At the rev-vdW-DF2 level, cyclo[C(CHCH₂)CHCHCHCH](ads) + O(ads) → cyclo[C(CHCH)CHCHCHCH](ads) + OH(ads) on Ru(0001) (remark: this method missed its lab check) shows an E_act vs. separately adsorbed reactants of 1.62 eV.

According to RPBE//rev-vdW-DF2, the elementary step *MoF₆ + *AlH₂ → *MoF₅ + *AlH₂F on the Mo(110) surface (remark: an adsorbed state has a lower form, perhaps behind a barrier; a lower path, on which other bonds change too, may exist; only an estimate, as no saddle converged) has an E_act vs. separately adsorbed reactants of 0.06 eV.